Compound	Symmetry	Theory	Result
MgSn(PO₄)₂	C2/m, #12	DFT-r2SCAN	m_e* along b 0.48 m₀; m_e* along [101̄] 0.65 m₀; conduction-band effective mass at 10° from [101] 0.69 m₀
CsKPuF6	P-31c	r²SCAN+U	Pu-site μ_spin magnitude (incl. SOC) 3.36 Bohr magnetons; total spin magnetic moment with spin-orbit coupling 3.86 μB per formula unit